Calculated properties

According to optB88-vdW//rev-vdW-DF2, the reaction Mo(PhEt)2(g) + 8 HCHO(g) → Mo(s) + 8 C2H2(g) + 8 CO(g) + 10 H2(g) (PhEt: ethylbenzene) (remark: this method missed its lab check, putting depositions too far uphill) has an E_elec(products) − E_elec(reactants) of 22.12 eV, a Δ_rG at 200 °C, p_i = 1 bar for every gas of 7.80 eV, a Δ_rG at 300 °C, p_i = 1 bar for every gas of 5.34 eV and a Δ_rG at 400 °C, p_i = 1 bar for every gas of 2.86 eV. At the r²SCAN+rVV10//rev-vdW-DF2 level, the reaction Ru(cod)(CO)3(g) + 8 NH3(g) → Ru(s) + 8 HCN(g) + 3 CO(g) + 14 H2(g) (cod: 1,5-cyclooctadiene) (remark: this method missed its lab check, putting depositions too far uphill) shows an E_elec(products) − E_elec(reactants) of 22.24 eV, a Δ_rG at 200 °C, p_i = 1 bar for every gas of 8.29 eV, a Δ_rG at 300 °C, p_i = 1 bar for every gas of 6.10 eV and a Δ_rG at 400 °C, p_i = 1 bar for every gas of 3.87 eV.